Computed values

Ca₃Ni₆RuB₂ [R3̄m, rhombohedral] by r2SCAN meta-GGA => states at the Fermi level 0.73 per eV per atom
Mg4MnTa3N8 [R-3m] by r2SCAN meta-GGA => quadrupole coupling size (Ta) 698 MHz, highest NQR line (Ta) 147 MHz